With r²SCAN, we obtain for W5Ti3 (space group Pm) an enthalpy of formation of 0.07 eV per atom.
With r²SCAN, we obtain for quaternary Heusler MnCoNiSn an enthalpy of formation of -0.23 eV per atom.
With r²SCAN, we obtain for BeHgZn2Te4 (space group I-4) an enthalpy of formation of -0.43 eV per atom.
Calculations on RuWCN (space group I41md) with DFT-LDA (remark: doubtful: it includes the strain energy of another functional's geometry) yield an enthalpy of formation of 0.21 eV per atom.
With r²SCAN, we obtain for ScGa2 (space group Cmcm) an enthalpy of formation of -0.47 eV per atom.
With r²SCAN+D3(BJ)-ATM, we obtain for Rb2ZnCl4 (space group I4/mmm) an enthalpy of formation of -1.94 eV per atom.
With GGA-PBEsol, we obtain for TiWGe (space group P-62m) an enthalpy of formation of -0.31 eV per atom.
With SG4, we obtain for MgPtAgIn (space group F-43m) an enthalpy of formation of -0.44 eV per atom.
Calculations on Zr2N (space group P-31m) with HSE (remark: doubtful: it includes the strain energy of another functional's geometry) yield an enthalpy of formation of -1.28 eV per atom.
Calculations on InGaSn2 (space group P4/mmm) with HSE (remark: doubtful: it includes the strain energy of another functional's geometry) yield an enthalpy of formation of 0.10 eV per atom.
Calculations on Cs2Na2SeTe (space group P4mm) with DFT-LDA yield an enthalpy of formation of -1.21 eV per atom.
With SOGGA, we obtain for Fr2Li3Br5 (space group C2/m) an enthalpy of formation of -1.69 eV per atom.
With HSE, we obtain for Pb6ZnS2Se5 (space group R3m) an enthalpy of formation of -0.47 eV per atom.
Calculations on Zr2MoPd (space group Fm-3m) with PET-OMat-S (machine-learned potential) yield an enthalpy of formation of -0.36 eV per atom.
With rSCAN, we obtain for SnS2 (space group Pbcn) an enthalpy of formation of -0.32 eV per atom. As measured, SnS2 (P-3m1) has a formation enthalpy of -36.7 kcal/mol (298 K).
With PET-OMat-S+D3(BJ) (machine-learned potential), we obtain for Si5C3 (space group I-42m) an enthalpy of formation of 0.03 eV per atom.
Calculations on Ta2WAl (space group Fm-3m) with HSE yield an enthalpy of formation of -0.07 eV per atom.
With r²SCAN, we obtain for Sn2Pb2STe2Se (space group Pm) (remark: doubtful: it includes the strain energy of another functional's geometry) an enthalpy of formation of -0.43 eV per atom.
Calculations on LaAlSi (space group P-6m2) with MS1 yield an enthalpy of formation of -0.67 eV per atom.
With r²SCAN, we obtain for Hf3NbC4 (space group Cmmm) an enthalpy of formation of -1.05 eV per atom.
Calculations on W3Mo3Al2 (space group R32) with HSE yield an enthalpy of formation of -0.15 eV per atom.
With GGA-PBEsol, we obtain for La6P4SeS (space group C2/m) an enthalpy of formation of -1.81 eV per atom.
With rev-vdW-DF2, we obtain for Ti3PtS3Se5 (space group P3m1) (remark: doubtful: it includes the strain energy of another functional's geometry) an enthalpy of formation of -1.04 eV per atom.
Calculations on Pt3SSe5 (space group P3m1) with r²SCAN+rVV10 yield an enthalpy of formation of -0.45 eV per atom.